Simulation summary

Crystal; System; Theory; Calculated bandgap [eV]
Mn₂Rh₃Ge; (010)-oriented film, slab thickness of about 13 Å, indexed in the ordered cell, Mn atoms nearest the surface replaced with Fe; HSE06; 0.0
NiHfAs₂; (100)-oriented film, slab thickness of about 10 Å, indexed in the ordered cell, As atoms nearest the surface replaced with Sb; HSE06; 0.0